Computed values

Formula & Symmetry & Theory & Volume per atom [A^3/atom] \\
\hline
ScInSb$_2$B$_3$N$_3$Te$_6$ & P3 & rev-vdW-DF2 & 24.2 \\
LiCaAlBi$_2$ & P2/m & HSE06 hybrid DFT & 27.8 \\
Nb$_2$Ge & I4/mmm & DFT (PBEsol) & 16.9 \\
LaBiTe5 & Cmcm & r2SCAN+D4 & 31.6 \\